Simulation summary

formula & space group & theory & width of the photon-energy range with hyperbolic dispersion [eV] & avg. Im ε$_{inter}$ for λ from 800 to 2500 nm \\
\hline
Ta$_{2}$VMo$_{6}$ & #12 & r2SCAN meta-GGA & 0.00 & 48 \\
La2PdPtAl2 & Pmc21 & r2SCAN meta-GGA & 0.00 & 43 \\
Nb$_{3}$Mo & #123 & r2SCAN meta-GGA & 0.00 & 21 \\
La$_{2}$Pd$_{2}$Ag$_{3}$ & #12 & r2SCAN meta-GGA & 0.00 & 30 \\
Mg2NbRh2 & Cmmm & r2SCAN meta-GGA & 0.00 & 34 \\
Ca$_{2}$FeO$_{4}$ & #139 & r²SCAN+U & 0.95 & 2.1 \\
Ca$_{2}$AgGa & #38 & r2SCAN meta-GGA & 0.00 & 26 \\
Sc$_{4}$Pd$_{5}$Au & #12 & r2SCAN meta-GGA & 0.00 & 35 \\